Simulation summary

Task: estimate the HSE06 result for Hg2As3I (C2/c, monoclinic).
Answer: theoretical min. direct gap 1.47 eV